{"compound": "Cs24O48Pr8Sb15Sc", "space_group": "P3m1, No. 156", "method": "DFT (r2SCAN)", "remark": "4f moments left out", "net magnetization [μB/atom]": 0.00}
{"compound": "Li5SbO5", "space_group": "C2/m", "method": "r2SCAN+rVV10", "mass density [g/cm^3]": 3.64, "energy above the convex hull of competing phases [meV per atom]": 32, "cohesive energy [eV atom⁻¹]": 4.33}
{"compound": "Al3GaO6", "space_group": "R-3, No. 148", "system": "nitrogen interstitial", "method": "DFT (r2SCAN)", "binding energy for single-N insertion [eV]": -6.50, "relaxation volume of one N interstitial [Å3]": 10.8, "net spin moment change of the simulation cell after inserting one nitrogen atom [μB]": 1}
{"compound": "AgAlV", "space_group": "P4/nmm, No. 129", "method": "DFT-PBEsol", "mass density [g/cm^3]": 6.92, "energy above the convex hull of competing phases [meV per atom]": -15, "density of states at the Fermi level [per eV per atom]": 0.43}
{"compound": "Mo3O10Rb2", "space_group": "C2/c, No. 15", "system": "neutral oxygen vacancy", "method": "DFT (r2SCAN)", "total magnetic moment difference (cell with one vacancy minus perfect cell) [μB]": 2}
{"compound": "Co3CuGa4", "space_group": "Pmmm", "method": "DFT (r2SCAN)", "net magnetization [μB/atom]": 0.33}
{"compound": "LaLiSe2", "space_group": "P2_1/c, No. 14", "method": "derived from HSE06, and from the study of doping limits (r2SCAN, against HSE06's band edges)", "energy span from the hole-doping limit to the electron-doping limit [eV]": 2.20}
{"compound": "Ba4N4Zr", "space_group": "P-1, No. 2", "method": "hybrid DFT (HSE06)", "calculated smallest direct band-gap energy Eg,dir [eV]": 1.85, "calculated Eg^SOC [eV]": 1.84}
{"compound": "Rh2As", "space_group": "Pnma", "system": "interstitial H", "method": "DFT-PBEsol", "binding energy for single-H insertion [eV]": -0.40, "relaxation volume of one H interstitial [Å3]": 4.7, "net spin moment change of the simulation cell after inserting one hydrogen atom [μB]": 0.00}
{"compound": "BiO2", "space_group": "C2/c, No. 15", "method": "DFT (r2SCAN)", "VB1–VB2 splitting at the VBM [eV]": 0.56}
{"compound": "AlCuSeTe", "space_group": "I2_12_12_1, No. 24", "method": "DFT (r2SCAN)", "net magnetization [μB/atom]": 0.00}
{"compound": "WO3", "space_group": "P21/c", "system": "element: O", "method": "r2SCAN, initial state alone", "average O 1s binding energy in the initial-state approximation [eV]": 527.03, "range of initial-state O 1s binding energies across sites [eV]": 0.20}